DFT results

We ran transition-state theory on ωB97M-V//PBE0-D3(BJ) on the gas-phase reaction CdMe2 + H2O → CdMe(OH) + CH4 (remark: not checked against measurements; the barrier from the reactants' complex may be much higher) and found that its log10 k$_{eff}$ (s⁻¹) per molecule at 100 Pa co-reactant pressure and 200 °C is -5.3, its log10 k$_{eff}$ (s⁻¹) per molecule at 100 Pa co-reactant pressure and 300 °C is -3.6 and its log10 k$_{eff}$ (s⁻¹) per molecule at 100 Pa co-reactant pressure and 400 °C is -2.4. We ran transition-state theory with Eckart tunneling on CCSD(T)//ωB97X-D3(BJ) on the gas-phase formation of WHF$_5$ and SiHCl$_2$F from WF$_6$ and SiH$_2$Cl$_2$ via ligand exchange (remark: not checked against measurements; its basis overbinds saddles with such heavy atoms, so the barrier is probably too low) and found that its log10 k$_{HPL}$ at 100 °C (k in cm³/molecule/s) is -29.1, its log10 k$_{HPL}$ at 200 °C (k in cm³/molecule/s) is -26.1, its log10 k$_{HPL}$ at 300 °C (k in cm³/molecule/s) is -24.1 and its log10 k$_{HPL}$ at 400 °C (k in cm³/molecule/s) is -22.6. When H loss from cyclo[CH$_2$CH$_2$CH$_2$CH$_2$CHCH]* to the surface, giving cyclo[CH$_2$CH$_2$CH$_2$CHCHCH]* + H*, on Ir(111) is calculated with harmonic transition-state theory on RPBE//rev-vdW-DF2 (remark: the reactant is unbound in this method, so this means little), the log10 of the forward rate constant in s⁻¹ at 200 °C is 8.6, the log10 of the forward rate constant in s⁻¹ at 300 °C is 9.4 and the log10 of the forward rate constant in s⁻¹ at 400 °C is 10.0. We ran PBEsol on polar o-ZrO$_2$ with 6.25% of the cations replaced by Gd and 1.56% of the O sites left vacant as compensation ((001) film at +3% biaxial strain, one quasi-random Zr30Gd2O63 cell) (remark: not checked against measurements; 4f levels left out) and found that its calculated band gap E$_g$ (counting any defect levels) is 3.44 eV. We ran optB88-vdW//rev-vdW-DF2 on atomic boron adsorbed on rhodium (111) (remark: the same calculation in rev-vdW-DF2 missed its lab check) and found that its formation energy (reference species: BH$_3$(g), H$_2$(g)) is -1.14 eV. We ran transition-state theory on optB88-vdW//r2SCAN+rVV10 (no better than guessing on published processes) on the initial uptake of SiH2I2 after the inhibitor butanethiol (100 Pa; a full layer wherever it stays) on bare Cu(111) versus methylated amorphous SiO$_2$ (SiOCH model) with 2.8 Si-CH$_3$ per nm² and 1.4 OH per nm² (precursor at 10 Pa) (remark: r2SCAN+rVV10 missed its lab check on sticking probabilities; first steps on ideal surfaces, not a film's selectivity; one patch of a glass that a learned potential made; the limits are for a further step that takes 1 s or no time; the slab may have a lower form; this approach missed its lab check on selectivity) and found that its lower bound on the orders of magnitude by which uptake is faster on Cu(111) than on SiOCH at 250 °C is -17.4 and its upper bound for the uptake rate on Cu(111) relative to that on SiOCH, as log10, at 250 °C is -14.6. We ran ωB97M-V//PBE0-D3(BJ) on the gas-phase reaction HfCp2Me2 + H2O → HfCpMe2(OH) + CpH (remark: not checked against measurements) and found that its ΔH$_{rxn}$ at 298 K is 23.9 kJ/mol, its free energy change ΔG for the reaction at 298 K, 1 bar is 7 kJ/mol, its free energy change ΔG for the reaction at 500 K, 1 bar is -5 kJ/mol and its free energy change ΔG for the reaction at 700 K, 1 bar is -16 kJ/mol. When the gas-phase DEA channel GeCl(NH$_2$) + e⁻ → GeCl + NH$_2$⁻ is calculated with B2GP-PLYP-D3(BJ)//ωB97X-D3(BJ) (remark: not checked against measurements), the 0 K thermochemical threshold energy is 3.12 eV. When an F atom (bonded to Si of the surface; one of 2 alike) of reacted XeF2 (split into Xe (with no bond to the surface) and 2 × F (on Si)) on (111)-oriented CoSi$_2$ with a bare surface ending in the atomic planes Si, Co, Si (coverage 0.91 per nm²) is calculated with r2SCAN+rVV10 (remark: other products may be lower), the adsorbate–surface F–Si bond length is 1.61 Å and the Δz above the uppermost heavy atom of the adsorbate-free surface is 1.5 Å. When gaseous HfCl3⁺ (singlet, cation of: hafnium trichloride) is calculated with ωB97X-D3(BJ), the distance from central Hf to ligand Cl is 2.254 Å and the Cl–Hf–Cl angle is 111 deg. We ran B3LYP-D4/C-PCM on the intermediate in the aqueous cleavage of the Si-Cl bond of Si(SiH3)3-Cl (a cluster model of silicon after a halogen's etch) by F⁻ (6 further explicit waters, etchant at 1 mol/L, associative path; at this point: adduct) and found that its distance between the central Si and the leaving Cl is 2.611 Å, its length of the new Si-F bond is 1.771 Å and its new bond–leaving group bond angle is 180 deg. When the complex formed by arsenic incorporated on the silicon sublattice and an oxygen interstitial in alpha-quartz silicon(IV) oxide (charge -1, C1 symmetry) is calculated with r2SCAN, the bond length r(O–Si) at the defect centre (72-site cell, one-point Brillouin-zone sampling) is 1.678 Å and the net μ$_{spin}$ is 0 μB. When the gas-phase dissociative ionization e⁻ + InMe2(OiPr) → InMe(OiPr)⁺ + CH3 + 2 e⁻ is calculated with PBE0-D3(BJ)//ωB97X-D3(BJ) (remark: not checked against measurements), the 0 K thermochemical threshold energy is 8.86 eV. We ran RPBE-D3//r2SCAN+rVV10 on H2 adsorbed on bare monoclinic ZrO2(-111) (coverage 0.75 per nm², intact) and found that its E$_{slab}$+ads − E$_{slab}$ − E$_{ads}$,free is -0.12 eV. When a surface Ti atom (bonded to 5 O; 0.1 Å below the surface's top heavy atom; one of 8 alike) of bare tetragonal SrTiO3(001), TiO2-ended is calculated with HSE06 ΔSCF on r2SCAN+rVV10 geometries (remark: its lab check passed, but had no case like this; the real surface's full reconstruction is left out; less sure for a transition metal in a compound), the Ti 2p3/2 chemical shift referenced to the substrate's own Ti 2p3/2 line is -0.31 eV. We ran PBE0-D3(BJ)//ωB97X-D3(BJ) on the gas-phase ion-pair formation e⁻ + Ta(NtBu)H → TaH⁻ + NtBu⁺ (rearranged) + e⁻ (remark: not checked against measurements; a ground state's spin is unsure; lacks the spin-orbit correction) and found that its 0 K thermochemical threshold energy is 11.18 eV. We ran rev-vdW-DF2 on *CH$_3$Cl → *CH$_3$ + *Cl over Mo(110) and found that its length of the breaking C-Cl bond in the transition state is 2.36 Å, its magnitude of the imaginary vibrational wavenumber at the saddle point, slab kept rigid is 150 1/cm, its net QTAIM charge on the adsorbate in the transition state is -0.48 e and its zero-point energy correction to the forward activation energy is -0.09 eV. We ran r2SCAN ΔSCF on r2SCAN+rVV10 geometries on an N atom (in C5H16NSi2; bonded to H and 2 Si, and to Ru of the surface) of reacted SiMe3(NHSiMe3) (split into C5H16NSi2 (on Ru) and CH3 (on Ru)) on uncovered (0001) face of ruthenium (coverage 0.99 per nm²) (remark: not checked against measurements; other products may be lower) and found that its core-level N 1s binding-energy shift (relative to N bonded to H and 2 Si in gaseous SiMe3(NHSiMe3), after adding the adsorbate-free surface's work function) is -0.11 eV, its initial-state part of the N 1s shift (relative to N bonded to H and 2 Si in gaseous SiMe3(NHSiMe3), after adding the adsorbate-free surface's work function) is 2.58 eV and its final-state (screening) part of the N 1s shift (relative to N bonded to H and 2 Si in gaseous SiMe3(NHSiMe3), after adding the adsorbate-free surface's work function) is -2.69 eV. We ran rev-vdW-DF2//r2SCAN+rVV10 on HBr on the aminated (001) surface of monoclinic HfO$_2$, carrying 3.8 bridging NH$_2$ and 3.8 bridging OH groups per nm² (coverage 0.95 per nm², intact) (remark: not checked against measurements; the surface is metastable, as it has a lower form; at best metastable, as a reacted form is lower in r2SCAN+rVV10) and found that its E$_{slab}$+ads − E$_{slab}$ − E$_{ads}$,free is -0.29 eV. When a substrate-free layer, 0.2 nm thick, parallel to the (110) plane of nickel monoaluminide (space group Pm$\bar{3}$m, no. 221) (1 atomic layer) is calculated with r2SCAN, the density of states at the Fermi level is 0.493 states/(eV atom). When gaseous TiCp(OMe)2⁻ (anion of: (cyclopentadienyl)dimethoxotitanium) is calculated with ωB97M-V//ωB97X-D3(BJ) (remark: a ground state's spin is unsure; more diffuse functions might bind the anion more; the ion is at best metastable), the 2S+1 (ground state) is 1. When the gas-phase reaction Ag(NEtMe) → Ag(NHMe) + C2H4 is calculated with ωB97M(2)//PBE0-D3(BJ) (remark: not checked against measurements; the program warned about an electronic state), the single-step enthalpy barrier at 298 K is 216.7 kJ/mol. When HfCl4 adsorbed on a full inhibitor layer of tris(dimethylamino)(methyl)silane (bound by SiMe(NMe2)3 → SiC5H15N2* + C2H6N*; 1.3 per nm²), less one molecule per cell, on clean (110) facet of W (1.48 nm² cell) is calculated with optB88-vdW//r2SCAN+rVV10 (remark: not checked against measurements), the adsorption energy for molecular (undissociated) adsorption, negative if favorable is -2.94 eV. We ran LDA on Al-doped wurtzite Ga$_{0.75}$Sc$_{0.25}$N with Al on 25% of cation sites (stress-free, one quasi-random Ga24Sc12Al12N48 cell, uniform polarization reversal through the layered hexagonal structure) and found that its ½ΔP on switching, c-axis component is 122.1 μC/cm2. We ran r2SCAN on an O atom (bonded to 1 Ga and 3 Zn; 3.49 Å from the defect) at interstitial H (charge +1; as a hydroxyl; nearest metals Zn at 2.5 Å, In at 2.6 Å, In at 2.7 Å, In at 3.1 Å and Ga at 3.2 Å) in a-In–Ga–Zn–O with cation ratio In:Ga:Zn = 5:1:6 (remark: not checked against measurements; a learned potential made the glass; without the cell's charged background, about 0.2 eV higher per unit of positive charge; with the core hole its sign may differ) and found that its initial-state ΔBE(O 1s) vs. the O mean in the defect-free film is 0.07 eV and its initial-state O 1s core-level shift (CLS) from the same atom's binding energy in the pristine structure is -0.08 eV. We ran scalar-relativistic r2SCAN on an isolated pair of neutral Sb and Ir atoms (lowest electronic state found, head-on collision, by centre-of-mass energy) (remark: not checked against measurements; lacks spin-orbit coupling, which matters here) and found that its classical turning point at 1 eV is 1.891 Å, its classical turning point at 3 eV is 1.832 Å, its classical turning point at 10 eV is 1.697 Å, its classical turning point at 30 eV is 1.513 Å, its classical turning point at 100 eV is 1.258 Å and its classical turning point at 300 eV is 1.008 Å. When B on Sn's site in rutile SnO2 (space group P42/mnm) (charge -1, B relaxed off the site, like an interstitial beside a vacancy) is calculated with r2SCAN, the shortest B–O distance among the neighbors of B and of its initial site is 1.41 Å, the B–O stretching force constant for the nearest O among the neighbors of B and of its initial site is 18.2 eV/Å², the d(B–O) for the 2nd–3rd closest O neighboring B or its starting site is 1.42 Å, the longitudinal force constant between B and each of the 2nd to 3rd nearest O atoms neighboring it or its starting site is 16.1 eV/Å², the boron–oxygen separation for the 4th to 5th nearest O atoms in the combined coordination environment of B and its original site is 2.86 Å and the B–O stretching force constant for the 4th to 5th nearest O among the neighbors of B and of its initial site is -1.0 eV/Å². We ran optB88-vdW//r2SCAN+rVV10 on the reaction MoO2Br2 → MoO2Br* + Br* on amorphous MoO3 with 4.1 OH per nm² (a model of molybdenum's native oxide) (1.46 nm² cell) (remark: r2SCAN+rVV10 missed its lab check on barriers; from a constrained structure, not a true saddle; one patch of a glass that a learned potential made) and found that its activation barrier from the adsorbed state is 0.56 eV and its apparent activation energy relative to the separated reactants is -0.43 eV. When an aluminum monovacancy in α-aluminium oxide (charge +3, spin 2, about C1 symmetry, nucleus: Al with 6 O at 1.82 to 1.94 Å, 1.9 Å from the atom with the most spin) is calculated with HSE06 (remark: a lower, rearranged state exists; the state is in doubt; the ground state is unsure), the ²⁷Al nuclear quadrupole coupling constant (NQCC) is -3.18 MHz, the asymmetry of the EFG tensor is 0.89, the Voronoi spin population of the atom is -0.009 electrons, the N$_s$↑ − N$_s$↓ in the atom's PAW sphere is -0.004 electrons, the p-orbital spin population in the atom's PAW sphere is -0.007 electrons and the d contribution to the site's PAW-sphere spin magnetisation is -0.001 electrons. We ran r2SCAN+rVV10//rev-vdW-DF2 on rock-salt scandium(III) nitride (space group Fm$\bar{3}$m, no. 225) (remark: not checked against measurements; counts from a magnetic state of an element, which rev-vdW-DF2 finds nonmagnetic) and found that its heat of formation at 298 K from solid scandium and N$_2$ gas at 1 bar, with harmonic phonons is -2.263 eV atom⁻¹. We ran r2SCAN on polar orthorhombic (Pca21) HfO2 with Lu on 6.25% of the cation sites and Ta on 6.25% of the cation sites (stress-free, one quasi-random Hf28Lu2Ta2O64 cell, uniform polarization reversal with oxygen crossing the cation planes, through Pbcm) (remark: the same calculation in r2SCAN+rVV10 missed its lab check; real films switch at far lower fields) and found that its intrinsic switching field from the maximum slope of the energy path, forward is 18.6 MV/cm and its E$_c$ (intrinsic, max. path slope, backward) is 18.7 MV/cm. We ran optB86b-vdW on an antiparallel bilayer of GaS midway between AbbA BaaB and AbbA CbbC stacking (sites lettered from the bottom, anions in capitals) (remark: not checked against measurements; sensitive to the choice of valence shells) and found that its energy relative to AbbA BaaB stacking is 12.86 meV per unit cell and its interlayer gap Δz between the interfacial atomic planes is 3.237 Å.